DFT results

## trigonal CaAl₂C₂ (P3̄m1)
r²SCAN results
crystal density: 3.02 g/cc
cohesive energy of the solid: 5.25 eV/atom

## monoclinic BaSn₂O₅ (C2/c)
HSE results
theoretical band gap: 3.1 eV

## tetragonal ordered Mg₀.₅Zn₀.₅SiP₂ (I4̄)
LAK results
crystal density: 2.76 g/cc
energy relative to competing phases: 11 meV/atom

## monoclinic CuCd₂GaS₄ (Cm)
HSE results
theoretical band gap: 1.3 eV

## (010)-oriented orthorhombic BaReO₄ surface (Cmcm)
r²SCAN results
adsorption energy of the undissociated H₂ molecule with the r²SCAN meta-GGA: -0.05 eV

## triclinic Li₂Si₆O₁₃ (P1̄)
r²SCAN results
theoretical minimum vertical gap between the valence and conduction bands: 5.84 eV

## Cu3POSe3 (Cm)
HSE results
theoretical band gap: 1.4 eV

## tetragonal NaTa₄Ni₂₀Cu₄Te₄ (P4/mmm)
r²SCAN+rVV10 results
magnetization M: 0.0 Bohr magnetons per atom